| Crystal | Symmetry | System | Theory | Calculated band gap [eV] | experiment |
|---|---|---|---|---|---|
| tetragonal Ta3VW2 | P4/mmm | - | DFT-r2SCAN | 0.00 | - |
| LuCoO3 perovskite(100) slab | Pnma | 5.4 Å thick film | DFT-PBEsol | 0.20 | - |
| monoclinic Fe2Pd8Sb | C2/m | - | PBEsol+DMFT | 0.00 | - |
| tetragonal Pd3Al(101) slab | I4/mcm | 4.4 Å thick film | HISS | 0.00 | - |
| orthorhombic Cs2PdBi2(010) slab | Cmcm | 7.6 Å thick film | r2SCAN+D3(BJ) | 0.81 | - |
| tetragonal BaCuPS4(100) slab | I-4 | 10.1 Å thick film | HISS | 3.85 | - |
| Rb2AgNbS4 | - | (010) film, about 14 Å thick, with Te for the outermost S | HISS+SOC | 2.14 | - |
| cubic Cs2AgIrCl6(110) slab | Fm-3m | 7.1 Å thick film | sX-LDA | 2.16 | - |
| orthorhombic MnRhP(010) slab | Pnma | 7.2 Å thick film | DFT-PBEsol | 0.00 | - |
| HfCrP | - | (001) film, about 8 Å thick | PBEsol+DMFT | 0.00 | - |
| trigonal InBP2 | P3m1 | - | rMS-RPBEl | 0.00 | - |
| TiVO4 | C2221 | (110) surface, 4.6 Å film | HSEsol | 2.28 | - |
| orthorhombic Cu2HgSiSe2Te2 | Fmm2 | - | DFT-HSE06 | 0.82 | - |
| monoclinic Pb6S5Te(010) slab | C2/m | 12.8 Å thick film | DFT-PBEsol | 0.91 | - |
| cubic RhPdNiAl | F-43m | - | TM | 0.00 | - |
| monoclinic W4Mo3(001) slab | C2/m | 15.6 Å thick film | r2SCAN+SOC | 0.00 | - |
| kaolinite (H4Al2Si2O9) | - | - | TASK | 7.84 | - |
| orthorhombic MgSb2 | Cmce | - | sX-LDA | 0.00 | - |
| tetragonal BaIrRhP2(100) slab | I-4m2 | 5.9 Å thick film | r2SCAN+SOC | 0.00 | - |
| YHOSe | P21/m | (100) surface, 10.3 Å film | HISS | 3.62 | - |
| MgSc2B6 | P6/mmm | - | DFT-PBEsol | 0.00 | - |
| AuZn | P213 | (001) surface, 5.0 Å film | DFT-HSE06 | 0.00 | bulk AuZn (CsCl type, Pm-3m): band gap = 0 eV (a metal, no gap) |
| Mg2ScZn | P4mm | - | DFT-r2SCAN | 0.00 | - |
| monoclinic TiO2 | C2/c | - | optB88-vdW | 3.44 | TiO2 (phase not stated): band gap = 3.2 eV (bulk) |